titanium dichloride in Fmm2, -0.5% (010) biaxial strain / LDA (remark: doubtful) / mean electron mass: 0.90 m_e
PbMn2Cl6 in P-31m / r²SCAN (remark: doubtful) / mean electron mass: 1.23 m_e
Ge2N2O in Cmc21, uniaxial strain ∥ [010]: +2%, transverse dimensions constant / LDA / mean electron mass: 0.34 m_e
MgNa2SiSe4 in I-42m / HSE06 / mean electron mass: 0.26 m_e
ordered Ba0.2Ca0.8Te0.6Se0.4 in Cm, -1.2% (010) biaxial strain / PBEsol (remark: doubtful) / mean electron mass: 0.36 m_e
C2H10N2O5 in P21212, at 8 GPa / LAK / mean electron mass: 1.39 m_e
C8H6N2O2S4 in P-1, at 0.5 GPa / r2SCAN+rVV10 / mean electron mass: 0.98 m_e
Sr2GeO2S2 in C2/m / PBEsol (remark: doubtful) / mean electron mass: 0.66 m_e
Zr3PtS8 in P-3m1 / r2SCAN+D3(BJ) / mean electron mass: 0.65 m_e
ordered Cd0.6Mg0.4Se0.8Te0.2 in R3m / HSE06 / mean electron mass: 0.15 m_e
Cs2InSb in P21/m, +1% [010] uniaxial strain / AM05 (remark: doubtful) / mean electron mass: 0.62 m_e
Hf2SnSSe5 in P3m1, +2% biaxial strain in the (0001) plane / HSE06+D3 / mean electron mass: 0.46 m_e
ordered AgAl0.5Ga0.5S2 in I-42m / PBEsol / mean electron mass: 0.17 m_e
Föppl-structure lithium peroxide / PBEsol / mean electron mass: 0.90 m_e
zinc-blende aluminum nitride / LDA / mean electron mass: 0.37 m_e
Ta4Os2NiPdSn4 in I-4, +3% biaxial strain in the (001) plane, other dimensions held / r2SCAN+rVV10 / mean electron mass: 0.80 m_e
ordered Ba0.5Sr0.5Zn2O3 in C2/m / PBEsol / mean electron mass: 0.30 m_e
ordered PbHf0.5Zr0.5O3 in P4/mmm, using the Pb2HfTiO6 cell parameters / PBEsol / mean electron mass: 0.25 m_e
cubic double perovskite Sr2WCdO6 in Fm-3m / r2SCAN+D3(BJ) / mean electron mass: 2.14 m_e
hafnium silicate in Cmmm / PBEsol / mean electron mass: 0.52 m_e
ordered Sn0.1Ge0.3Si0.6 in R3m / rSCAN (remark: doubtful: the gap is so narrow that the bands may be inverted) / mean electron mass: 0.28 m_e
GaAlSe3 in Cmc21, -1.2% biaxial strain in the (010) plane / r2SCAN+D3(BJ) / mean electron mass: 0.38 m_e
potassium metathiosilicate in C2/m / SG4 / mean electron mass: 0.86 m_e
La2PbZrO6 in R3 / PBEsol / mean electron mass: 2.29 m_e
C18H15NO2 in P21 / r2SCAN+D4 (remark: doubtful: the cell isn't fully relaxed) / mean electron mass: 2.52 m_e
Cs2CoSeSF in Cm, uniaxial strain ∥ [11-20]: +2%, transverse dimensions constant / r²SCAN (remark: doubtful) / mean electron mass: 0.94 m_e
NaC9H7O7 in P-1, uniaxial strain ∥ [001]: -1.5%, transverse dimensions constant / PBEsol (remark: doubtful) / mean electron mass: 7.94 m_e
YAl2GaN4 in Cmmm, using the ScAl2GaN4 cell parameters / r²SCAN / mean electron mass: 0.43 m_e
CsScH2P2O8 in P21/c, +1.5% uniaxial strain along [100] / vdW-DF-C09 (remark: doubtful) / mean electron mass: 7.09 m_e
C18H8N4O2 in C2/m, at 1 GPa / rVV10 (remark: doubtful) / mean electron mass: 1.26 m_e
BaSeCl in C2/m, using the BaSCl cell parameters / PBEsol / mean electron mass: 0.98 m_e
C16H8N2 in P-1, at 1 GPa / LDA / mean electron mass: 1.99 m_e